Computed values

- (112̄0)-oriented RhCsSe₂ surface (P3̄m1, No. 164), 11.6 Å thick layer: HISS electron affinity 2.21 eV
- (001)-oriented AlAuS₂ surface (C2/c, No. 15), 8.8 Å thick layer: HSE12s electron affinity 3.47 eV
- NaIrS2 (P-3m1), (10-10) surface, 6.3 Å film: HSEsol electron affinity 4.48 eV
- (100)-oriented PdCs₂S₂ surface (Cmc2₁, No. 36), 3.7 Å thick layer: HSE06 hybrid DFT electron affinity 2.24 eV
- (112̄0)-oriented TlCaSbCl₆ surface (P312, No. 149), 7.0 Å thick layer: r2SCAN meta-GGA electron affinity 3.49 eV
- (010)-oriented Sn₃HgSbP surface (P2₁/m, No. 11), 4.0 Å thick layer: r2SCAN meta-GGA electron affinity 4.32 eV
- CdVI₄, Vac_V× in a sheet, periodic cell with 36 atoms: r2SCAN meta-GGA electron affinity 5.59 eV
- (100)-oriented Cr₂Sr₃O₈ surface (C2, No. 5), 4.3 Å thick layer: HSE06 hybrid DFT electron affinity 2.08 eV
- Mo₃W₂S₄Se₆ (Cm, No. 8), 2D sheet, 1-layer slab: r²SCAN+D3(BJ)-ATM electron affinity 4.01 eV
- Cs2TeI4 (I4/mmm), (101) surface, 6.4 Å film: r2SCAN meta-GGA electron affinity 3.21 eV
- (110)-oriented ordered InTe₀.₅S₀.₅ surface (Pmn2₁, No. 31), 12.5 Å thick layer: AM05 electron affinity 3.95 eV
- ScSiSe₃ (R3̄, No. 148), 2D sheet, N = 4 layers: DFT-LDA electron affinity 5.14 eV
- Al3B2P4As (Cm), (010) surface, 7.1 Å film: r2SCAN meta-GGA (remark: doubtful: the cell isn't fully relaxed) electron affinity 4.40 eV
- (010)-oriented SrLiAs surface (Pnma, No. 62), 9.0 Å thick layer: BEEF-vdW electron affinity 2.44 eV
- CoTeBr (C2/m, No. 12), 2D sheet, N = 2 layers: HSE06 hybrid DFT electron affinity 4.13 eV
- (001)-oriented NbTaV₂O₈ surface (Immm, No. 71), 10.0 Å thick layer: HSE06 hybrid DFT (remark: doubtful) electron affinity 5.47 eV
- ordered Mg₀.₂₅Zn₀.₇₅Te, film with its surfaces parallel to the (112̄0) planes, about 11 Å thick, with sulfur in place of the outermost tellurium: r2SCAN meta-GGA electron affinity 3.06 eV
- Cu2O (P43212), (100) surface, 3.7 Å film: MGGAC (remark: doubtful: a label or description may not fit the structure that was computed) electron affinity 4.97 eV [observed: Cu2O (cuprite, Pn-3m): electron affinity 3.1 eV (300 K, approximate)]
- (100)-oriented CuCsS surface (Cmcm, No. 63), 10.5 Å thick layer: r2SCAN meta-GGA electron affinity 0.78 eV
- (100)-oriented BiBaS₂F surface (P4/nmm, No. 129), 4.2 Å thick layer: HSE06 hybrid DFT electron affinity 4.11 eV
- (010)-oriented GaIn₃NAs₃ surface (Cm, No. 8), 6.0 Å thick layer: DFT (PBEsol) electron affinity 4.45 eV
- CsLuTe2 (R-3m), (11-20) surface, 8.8 Å film: r²SCAN+SOC electron affinity 2.28 eV
- (010)-oriented AlIn₄As₃Sb₂ surface (Cm, No. 8), 4.4 Å thick layer: DFT (PBEsol) electron affinity 3.73 eV
- (112̄0)-oriented InKSbH surface (R3m, No. 160), 13.6 Å thick layer: DFT-LDA electron affinity 3.01 eV
- (112̄0)-oriented CaSb surface (R3m, No. 160), 4.8 Å thick layer: HSE06 hybrid DFT electron affinity 3.11 eV
- CuAsO4 (I41md), (110) surface, 6.7 Å film: HSE06 hybrid DFT electron affinity 7.43 eV
- (0001)-oriented Bi₂Sn₂Ca surface (R3̄m, No. 166), 8.9 Å thick layer: TM electron affinity 3.67 eV
- KCuTe (P-6m2), (11-20) surface, 15.4 Å film: HISS electron affinity 2.25 eV
- (010)-oriented Zn₂HgCd₂S₅ surface (Cm, No. 8), 7.9 Å thick layer: r²SCAN+D3(BJ)-ATM electron affinity 4.15 eV
- MgBe2Te3 (Cc), (010) surface, 18.9 Å film: r2SCAN meta-GGA electron affinity 3.08 eV
- (010)-oriented ordered Mg₀.₅Cd₀.₅O surface (Pmmn, No. 59), 4.5 Å thick layer: DFT (PBEsol) electron affinity 3.72 eV
- (010)-oriented AlGaBAs₃ surface (Imm2, No. 44), 11.3 Å thick layer: HSE03 electron affinity 4.45 eV